monoclinic Zn2MoO4(TeO3) [P2_1], tellurium-site thulium / HSE06 (remark: 4f levels left out) / transition level above valence band (+3/+2) 0.83 eV / transition level below conduction band (+3/+2) 3.97 eV / transition level above valence band (+2/+1) 1.45 eV / transition level below conduction band (+2/+1) 3.35 eV / transition level above valence band (+1/-1) 2.19 eV / transition level below conduction band (+1/-1) 2.61 eV
gallium nitride (GaN), gallium-site manganese paired with interstitial lithium / r2SCAN / transition level above valence band (+2/+1) 0.38 eV / transition level above valence band (+1/0) 0.93 eV
orthorhombic CdBe2Se3 [Fdd2], interstitial hydrogen / HSE06 / transition level above valence band (+1/-1) 1.55 eV / transition level below conduction band (+1/-1) 1.80 eV
HgZnTe2 [P-4m2], Al on Zn's site / r2SCAN+rVV10 with HSE06 band edges / transition level above valence band (+1/0) 0.96 eV / transition level below conduction band (+1/0) 0.00 eV